DFT results

Pb2HfTiO6 in P4/mmm was studied in revPBE (remark: doubtful), where its hole mass (harmonic mean over directions) equals 1.742 m_e.
Within PBEsol, Ba2TiSnO6 in Fm-3m (remark: doubtful) is found to have a hole mass (harmonic mean over directions) of 1.080 m_e.
Within vdW-DF, trigonal ordered Cd$_{0.5}$Mg$_{0.5}$S$_{0.5}$Se$_{0.5}$ in P3m1 is found to have a hole mass (harmonic mean over directions) of 0.434 m_e.
tetragonal MgSc$_2$O$_4$ in I4/mmm was studied in LAK, where its hole mass (harmonic mean over directions) equals 1.090 m_e.
Within r²SCAN, monoclinic Ga$_2$AlBN$_4$ in Cm (external pressure of 1.5 GPa) (remark: doubtful) is found to have a hole mass (harmonic mean over directions) of 0.684 m_e.
Within PBE, monoclinic La$_2$ScLuO$_6$ in Pm (remark: doubtful) is found to have a hole mass (harmonic mean over directions) of 2.634 m_e.
hexagonal ordered W$_{0.5}$Mo$_{0.5}$SeTe in P-6m2 was studied in r2SCAN+D3(BJ), where its hole mass (harmonic mean over directions) equals 0.625 m_e, its shear modulus (Hill average) equals 35.58 GPa, its Young's modulus (Hill average) equals 85.19 GPa, its elastic constant C11 equals 164.4 GPa and its elastic constant C12 equals 33.85 GPa.
Within PBE, rhombohedral Li$_2$TaAsO$_6$ in R3 (+2.4% biaxial strain in (0001), no Poisson relaxation) (remark: doubtful) is found to have a hole mass (harmonic mean over directions) of 4.056 m_e.